First-principles data

bare AlN(10-10), C atom (in C2H5S; bonded to 3 H and C) of reacted EtSH (split into C2H5S (on Al) and H (on N)), coverage 1.08 per nm²
functional: r²SCAN ΔSCF on r²SCAN+rVV10 geometries
remark: not checked against measurements; other products may be lower
C 1s CLS (reference: C bonded to 3 H and C in gas-phase C2H5SH): -1.29 eV
initial-state part of the C 1s shift (relative to C bonded to 3 H and C in gaseous EtSH): -0.06 eV
final-state (screening) part of the C 1s shift (relative to C bonded to 3 H and C in gaseous EtSH): -1.23 eV

Al(111)/wz-Al₀.₆₇Sc₀.₃₃N(0001)/Al(111) heterostructure under short-circuit conditions, 8 cation planes thick, ordered alloy with zigzag chains of the rarer cation, fcc Al strained to fit the film, abrupt single-domain model, with 1/3 N removed and 1/3 O added for each outermost cation at its top interface, at the top electrode
functional: PBEsol with a finer k-mesh on r²SCAN+rVV10 geometries
remark: the same calculation in r2SCAN+rVV10 missed its lab check; an electrode reconstructed; a band edge may be pinned at the Fermi level; includes any change in the interface's bonding
change in the interfacial barrier EC − EF on ferroelectric switching (P away from minus toward the electrode): 0.36 eV

bare Ru(0001) surface, N atom (in C2H6N; bonded to 2 C, and to 2 Ru of the surface) of the adsorbed product of the step Ti(NMe2)4 → Ti(NMe2)3* + NMe2*, adsorbed at an areal density of 0.99/nm²
functional: r²SCAN+rVV10
remark: the product may have lower forms
d_N-C: 1.46 Å
closest N–Ru contact distance to the surface: 2.11 Å
largest N(adsorbate)–Ru(surface) bond distance: 2.21 Å
height along the surface normal, measured from the adsorbate-free slab's topmost heavy atom: 1.8 Å

splitting of a free, rearranged TeO₂Cl⁺ ion into neutral TeOCl and a singly charged oxygen cation
functional: ωB97M-V//ωB97X-D3(BJ)
remark: not checked against measurements
dissociation energy at 0 K: 6.65 eV

the reaction Mo(PhEt)2* → Mo(PhEt)* + PhEt* on Mo(110) precovered with 4.6 H per nm², 1.75 nm² cell, PhEt: ethylbenzene
functional: rev-vdW-DF2
remark: this method missed its lab check on clean surfaces' barriers; the path may rise further; only an estimate, as no saddle converged
activation energy (Ea) relative to the adsorbed reactant state: 1.11 eV

strontium-doped ZrO₂ in the polar Pca2_1 phase, Sr on 3.12% of cation sites with compensating V_O on 1.56% of O sites, ε = -3% (biaxial), (001) film, Zr₃₁SrO₆₃ SQS supercell, uniform P reversal, oxygen moving across the cation planes via a Pbcm structure
functional: HSE06 on r²SCAN+rVV10 geometries
remark: not checked against measurements
energy barrier for polarization reversal: 120.7 meV per formula unit

bare monoclinic-phase HfO₂ (1̄11) substrate, N atom (in C9H24HfN3; bonded to 2 C and Hf) of the adsorbed product of the step Hf(NEtMe)4 → Hf(NEtMe)3* + NEtMe*, adsorbed at an areal density of 0.76/nm²
functional: PBEsol ΔSCF on r²SCAN+rVV10 geometries
remark: not checked against measurements; the product may have lower forms
XPS chemical shift of N 1s referenced to N bonded to 2 C and one Hf in TEMAHf vapor: 0.15 eV

GeNbPt (Pnma), structure optimized with r2SCAN, axes chosen so that c > a > b
functional: DFT-PBEsol
Sharvin conductance per unit area through the (111) plane: 0.361 ×10¹⁵ S/m²

the gas-phase reaction RuCp(SiH3)(CO)2 → RuCp(SiH3)(CO) + CO
functional: ωB97M-V//PBE0-D3(BJ)
remark: this method missed its lab check
BDE at 298 K: 175.4 kJ/mol
reaction Gibbs free energy at 298 K and 1 bar: 128 kJ/mol
reaction Gibbs free energy at 500 K and 1 bar: 95 kJ/mol
reaction Gibbs free energy at 700 K and 1 bar: 62 kJ/mol

non-crystalline SiO₂ carrying 4.1 OH per nm² of surface, N atom (in C3H10N, which has no bond to the surface; bonded to H and 3 C; donating an H bond to O) of reacted NMe3 (turned into C3H10N (with H from the slab, with no bond to the surface)), adsorbed at an areal density of 0.69/nm²
functional: PBEsol ΔSCF on r²SCAN+rVV10 geometries
remark: not checked against measurements; one small patch, and a learned potential made the glass; the surface is metastable, as it has a lower form; other products may be lower
core-level N 1s binding-energy shift (relative to N bonded to 3 C in gaseous NMe3): 2.57 eV

adsorbed CHF₃ on rutile TiO₂(110) after chlorination to 2.6 terminal plus 2.6 bridging Cl per nm², 0.87 intact molecules per nm²
functional: HSE06-D3//r²SCAN+rVV10
remark: not checked against measurements; depends on the slab's thickness
ΔE_ads (negative means binding): -0.51 eV

perovskite (SrTiO₃)_4 containing 1 Sr-site La and 1 Ti-site Al, lowest-energy configuration found, (001) film coherently strained to SrVO₃, space group P2
functional: r²SCAN+rVV10
remark: not checked against measurements; for one orientation of the dopants
average length of the bonds to aluminum: 1.908 Å
shortest Al bond length: 1.889 Å
effective number of nearest neighbors around Al: 6
Δr_max(Al) from the ideal site: 0.00 Å
Δr_max(O) from the ideal site: 0.35 Å

bixbyite In2O3 (Ia-3), interstitial N, charge +1, spin 1, about C1 symmetry
functional: DFT-HSE06
remark: such values missed their lab check; not corrected for spin contamination
DSS: 33944 MHz
magnitude of the zero-field splitting parameter E (spin-spin contribution only): 329 MHz

SiH₂OC(CH₃)(CHC(CH₃)(O))* → acac* + SiH₂* on the Ru/Si-terminated (110) surface of CsCl-type RuSi, acac: acetylacetonate
functional: harmonic transition-state theory on r²SCAN+rVV10//rev-vdW-DF2
remark: the same calculation in rev-vdW-DF2 missed its lab check on barriers
log₁₀ of the forward rate constant kf (s⁻¹) at 200 °C: 2.2
log₁₀ of the forward rate constant kf (s⁻¹) at 300 °C: 4.3
log₁₀ of the forward rate constant kf (s⁻¹) at 400 °C: 5.7
log10 of the reverse rate constant in s⁻¹ at 300 °C, per site at unit coverages: 9.3

pristine W(110), reaction OctSH → C8H17S* + H* (by C-H scission; OctSH = 1-octanethiol), 1.48 nm² surface unit cell, gas-phase pressure of 10 Pa
functional: transition-state theory on r²SCAN+rVV10
remark: this method missed its lab check on sticking probabilities; crowded by its periodic images; with estimated vibrations
log10 A (s⁻¹), reaction from the adsorbed state, 250 °C: 12.7
log10(k/s⁻¹) from the adsorbed state at 250 °C: 5.3

Br⁺ fragment ion production via e⁻ + AsHBr → AsH + Br⁺ + 2e⁻ in the gas phase
functional: B2GP-PLYP-D3(BJ)//ωB97X-D3(BJ)
remark: not checked against measurements
0 K thermochemical limit for the reaction: 14.24 eV

non-crystalline Al₂O₃ with 7.2 surface OH groups per square nanometer, reaction Mo(CO)6 → Mo(CO)5* + CO at a full inhibitor layer of 1-octanethiol (bound by OctSH + OH* → C8H17S* + H2O; 4.5 per nm²), 1.11 nm² periodic slab model
functional: r²SCAN+rVV10
remark: not checked against measurements; from a constrained structure, not a true saddle; one patch of a glass that a learned potential made; the slab has a lower form
transition-state energy referenced to the reactants at infinite separation: 3.84 eV
reaction barrier from the adsorbed state: 4.29 eV

NTi (Fm3̄m), freestanding 3.06-nm-thick (111)-oriented thin film, 25 atomic planes thick, titanium outermost on each side
functional: PBEsol on rescaled r²SCAN geometries
maximum magnetic moment per atomic site: 0.40 μ_B
lowest site magnetic moment (largest moment taken as positive): -0.06 μ_B
sum of local magnetic moments per 25-atom cell: 0.66 μ_B

cobalt-doped ZrO₂ in the polar Pca2_1 phase, Co on 6.25% of cation sites with compensating V_O on 3.12% of O sites, unstressed, one Zr₃₀Co₂O₆₂ SQS, +P to −P along the lowest unconstrained path located, 32 f.u. switched
functional: DFT-PBEsol
remark: not checked against measurements; its saddle is one of uniform reversal
energy barrier for polarization reversal: 19.7 meV per formula unit

a-In–Ga–Zn–O with cation ratio In:Ga:Zn = 2:1:2, O atom (bonded to 2 In, 1 Ga and 1 Zn at 1.90 to 2.37 Å), no defects, quench #4
functional: LAK on r²SCAN geometries
remark: such values missed their lab check; a learned potential made the glass
¹⁷O C_Q: -2.60 MHz

gaseous bis(trimethylsilyl)tellurium (Te(SiMe3)2), Si atom (bonded to 3 C and Te; one of 2 alike), molecule in vacuo
functional: r²SCAN+rVV10
d_Si-C: 1.87 Å
d_Si-Te: 2.52 Å

tetragonal BaO₃Ti, point defect Moᵢ
functional: r²SCAN with HSE06 band edges
remark: the perfect host is probably unstable at 0 K; a lower state may be missing; less sure for a partly filled d or f shell; the host's gap is unsure
(+5/+4) defect level above the top of the valence band: 1.87 eV
(+5/+4) defect level below the bottom of the conduction band: 1.43 eV
(+2/+1) defect level above the top of the valence band: 2.80 eV
(+2/+1) defect level below the bottom of the conduction band: 0.50 eV

amorphous InGaZnO₄ generated with a cooling rate of 270 K/ps, In atom (with a share of the trapped electrons; neighbours O at 2.10, 2.16 and 2.25 Å; nearest metal In at 2.81 Å; 2.71 Å from the defect) at interstitial H (charge -1; as a hydroxyl; nearest metals Zn at 2.4 Å, Zn at 2.5 Å, In at 2.7 Å, In at 2.8 Å and Ga at 3.2 Å)
functional: LAK ΔSCF on r²SCAN geometries
remark: not checked against measurements; a learned potential made the glass; metals trap two of the electrons, and in HSE06 such forms are almost never as stable as charge +1; without the cell's charged background, about 0.2 eV higher per unit of positive charge
EB(In 3d) − ⟨EB(In 3d, defect-free film)⟩: -0.58 eV

gaseous Pt(CO)⁺, doublet, cation of: carbonylplatinum
functional: ωB97X-D3(BJ)
vibrational wavenumber in the harmonic approximation (mode 1 out of 4, lowest first): 373 1/cm
vibrational wavenumber in the harmonic approximation (mode 2 out of 4, lowest first): 375 1/cm
vibrational wavenumber in the harmonic approximation (mode 3 out of 4, lowest first): 456 1/cm
vibrational wavenumber in the harmonic approximation (mode 4 out of 4, lowest first): 2308 1/cm

isolated neutral Fe–Br diatomic system, lowest electronic state found, unrestricted calculation
functional: scalar-relativistic r²SCAN
difference between the numbers of majority- and minority-spin electrons at 1.2 Å: 3
difference between the numbers of majority- and minority-spin electrons at 1.3 Å: 3
difference between the numbers of majority- and minority-spin electrons at 1.4 Å: 3
difference between the numbers of majority- and minority-spin electrons at 1.5 Å: 3
difference between the numbers of majority- and minority-spin electrons at 1.6 Å: 3
difference between the numbers of majority- and minority-spin electrons at 1.8 Å: 3

amorphous silicon oxycarbide with 9% C and no H (modelled as Si42C10O64), reaction Si-C + NH3 → Si-NH2 + H-C of one molecule with one Si-C bond, at one 1.89 Å bond picked as typical, with the attacked Si bonded to 2 O and 2 C, and the leaving C to 4 Si at angles of 84°, 103° and 112° to the bond
functional: PBE0-D3(BJ) on r²SCAN+rVV10 geometries
remark: the glass is a bond-switching model
calculated gamma-point energy gap of the simulation cell before exposure to the molecule: 6.84 eV
calculated HOMO–LUMO gap of the reactant-complex cell at Γ: 6.84 eV
calculated HOMO–LUMO gap of the transition-state cell at Γ: 5.34 eV
calculated Eg (supercell, Γ, product state): 6.67 eV

amorphous In-Ga-Zn oxide (In:Ga:Zn = 4:1:1), In atom (with a share of the trapped electrons; neighbours O at 2.12, 2.25, 2.27 and 2.64 Å; nearest metal In at 3.19 Å; 2.48 Å from the defect) at interstitial H (charge -1; as a hydroxyl; nearest metals In at 2.5 Å, Zn at 2.6 Å, In at 2.7 Å, In at 2.7 Å and In at 3.0 Å)
functional: LAK ΔSCF on r²SCAN geometries
remark: not checked against measurements; a learned potential made the glass; it may ionize in a larger cell; metals trap two of the electrons, and in HSE06 such forms are almost never as stable as charge +1; without the cell's charged background, about 0.2 eV higher per unit of positive charge
EB(In 3d) − ⟨EB(In 3d, defect-free film)⟩: -0.73 eV

reaction Ir(CO)₄(g) + e⁻ → Ir(CO)₃⁻(g) + CO(g)
functional: r²SCAN-D4//ωB97X-D3(BJ)
remark: not checked against measurements
0 K thermochemical limit for the reaction: -1.08 eV

thermal ALD of Ni2Si on Ni-terminated δ-Ni2Si(100) (axes b < a < c) from Ni(iPr-dad)2, then SiH3N(CH3)2, doses: 10 Pa for 2 s then 100 Pa for 10 s, with 5 s purges, iPr-dad: 1,4-diisopropyl-1,4-diazabutadiene
functional: a mean-field microkinetic model on rev-vdW-DF2 (worse than guessing on published processes)
remark: this model missed its lab check; growth from the precursor alone may be false; the model has no sink for the precursor's carbon, so any that stays limits growth; saturation is unsure, as dense layers rebuild the surface; no growth of Ni2Si, with solid C favoured; that may be false, as this functional puts deposition too far uphill
net growth per cycle (GPC) of Ni at 100 °C: 0.00 atoms/nm²
net growth per cycle (GPC) of Si at 100 °C: 0.00 atoms/nm²
net growth per cycle (GPC) of Ni at 200 °C: 0.13 atoms/nm²
net growth per cycle (GPC) of Si at 200 °C: 0.26 atoms/nm²
net growth per cycle (GPC) of Ni at 400 °C: 0.00 atoms/nm²
net growth per cycle (GPC) of Si at 400 °C: 0.00 atoms/nm²

wurtzite AlN with Si on 12.5% of the cation sites and compensating vacancies on 4.17% of the cation sites, stress-free, one quasi-random Al40Si6N48 cell, uniform polarization reversal through the layered hexagonal structure
functional: HSE06 on r²SCAN+rVV10 geometries
calculated band gap Eg (at the transition state): 4.45 eV

bare Rh(111) surface, Si atom (bonded to N and 3 C) of intact adsorbed SiMe3(NMe2), adsorbed at an areal density of 1.01/nm²
functional: r²SCAN on r²SCAN+rVV10 geometries
remark: the hole is probably overscreened in this small cell
Bader charge of Si with the core hole (hole charge included): 2.02 e
Bader electrons gained by the adsorbate upon core-hole creation (overestimates the charge transfer): 0.42

amorphous SiO₂ with one OH group per six Si atoms (Si₃₆O₇₅H₆ model), reaction Si-O + HCl → Si-Cl + H-O of one molecule with one Si-O bond, single site chosen for a low-energy product: bond length 1.61 Å, Si under attack with 4 O neighbors, departing O with 2 Si neighbors and a bond angle of 141°
functional: r²SCAN on r²SCAN+rVV10 geometries
remark: not checked against measurements; the glass is a bond-switching model
ΔE(free molecule + empty glass → pre-reaction complex): 0.06 eV